Computed values

Within PET-MAD-S 1.6 (machine-learned potential), RuPdZnPb in P4mm (-1.6% equibiaxial strain in (001)) is found to have a lowest q = 0 optical phonon frequency ν_opt (minus sign if imaginary) of 81.61 cm⁻¹. Within MACE-MPA-0 (machine-learned potential), KYMo₂O₆ in P6̄m2 is found to have a V/N of 14 Å3/atom. anatase-type ZrO₂ in I4₁/amd (-3% biaxial strain in (110), no Poisson relaxation) was studied in DFT (PBEsol) (remark: doubtful), where its harmonic mean of the directional hole effective masses equals 1.095 mₑ. Within LAK, Fe₂PtNi in Pmmm (+1.6% equibiaxial strain in (010)) is found to have a net spin moment of 1.8 μB per atom.